Calculated properties

crystal & case & method & remark & outward kinetic energy left to the Si once it has escaped (estimated after a recoil of 15.5 eV) [eV] & outward kinetic energy left to the Si once it has escaped (estimated after a recoil of 19.14 eV) [eV] \\
\hline
bare β-Si3N4(10-10) & recoil ejection of Si from the surface, Si atom 0.55 Å below the topmost atom, with 4 Si-N bonds to the surface, recoil along the outward surface normal, 1.32 nm² cell, 0 K & r2SCAN molecular dynamics & not checked against measurements & 0.87 & 4.58 \\